Simulation summary

The 193Ir Mössbauer resonance in orthorhombic Sc6Ir2Ga (space group Immm) was studied in DFT (r2SCAN), where its mean isomer shift against Ir metal equals 2.54 mm/s. Within DFT (r2SCAN), Ti6RhPt5 (space group C2/m) is found to have a magnetic moment of 0.00 μB per atom. Within DFT (r2SCAN), tetragonal Sc5Mg2Cu2In (space group P4/mbm) is found to have a nearest neighbours (Sc–Cu) of 2.61 Å, a nearest neighbours (Sc–In) of 3.02 Å and a nearest neighbours (Mg–Cu) of 3.18 Å. Within DFT (r2SCAN), tetragonal Mn2CrGa (space group P4/mmm) is found to have a resistivity times mean free path along worst axis of 16.6 ×10⁻¹⁶ Ω m² and a spin polarisation of current of 27 %. monoclinic Ba5NiAu (space group C2/c) was studied in DFT (r2SCAN), where its mean Bader charge (Ba) equals 0.68 e, its mean Bader charge (Ni) equals -1.65 e and its mean Bader charge (Au) equals -1.77 e. Within r²SCAN+rVV10, monoclinic Cs3La2ErTe6 (space group C2/m) is found to have a hole mass (along a) of 0.52 m_e, a hole mass (along b) of 0.54 m_e and a hole mass (normal to the ab plane) of 3.0 m_e. Within DFT (r2SCAN), γ-tantalum oxide nitride is found to have an electron density of states mass of 2.6 m_e, an effective density of conduction states at 300 K of 1e+20 per cm³, a distance to the next conduction band of 0.30 eV, a hole mass of 2.3 m_e, a hole density of states mass of 4.8 m_e and an effective density of valence states at 300 K of 2.6e+20 per cm³. Within DFT (r2SCAN), triclinic CaLa3Ru (space group P1) is found to have a mean Bader basin volume (Ca) of 23.3 Å³, a mean Bader basin volume (La) of 40.6 Å³ and a mean Bader basin volume (Ru) of 33.2 Å³. CaY3Se4 (space group I4/mmm) was studied in DFT (r2SCAN), where its formation energy equals -2.08 eV per atom. CH7N9 (space group P21/c) was studied in r²SCAN+rVV10, where its distance to the next valence band equals 0.00 eV. Within DFT (r2SCAN), orthorhombic ScFeIr (space group Imma) is found to have a field gradient Vzz (Sc) of -0.21 ×10²¹ V/m², a field gradient's asymmetry (Sc) of 0.94, a quadrupole coupling size (Sc) of 1.11 MHz, a highest NQR line (Sc) of 0.216 MHz, a field gradient Vzz (Fe) of -5.51 ×10²¹ V/m² and a field gradient's asymmetry (Fe) of 0.15. Within DFT (r2SCAN), orthorhombic ScMg2Sn2 (space group Cmcm) is found to have a volume of 22.8 Å³ per atom.